First-principles data

| Compound | Symmetry | System | Method | Remark | Result |
|---|---|---|---|---|---|
| Cu₂As | P4/nmm | geometry optimized at the r²SCAN level | r2SCAN + Boltzmann transport with a constant mean free path | this method missed its lab check | ordinary weak-field Hall coefficient at 295 K (negative if electron-like) (field along a) 0.264 ×10⁻¹⁰ m³/C; ordinary weak-field Hall coefficient at 295 K (negative if electron-like) (field along c) 1.67 ×10⁻¹⁰ m³/C; ordinary weak-field Hall coefficient at 295 K (negative if electron-like) (averaged over directions) 0.733 ×10⁻¹⁰ m³/C |
| dissociative electron ionisation of isolated InH₃(CO) (products: InH₃, CO⁺, 2 e⁻) | - | - | ωB97M-V//ωB97X-D3(BJ) | not checked against measurements | thermochemical threshold energy at 0 K 14.43 eV |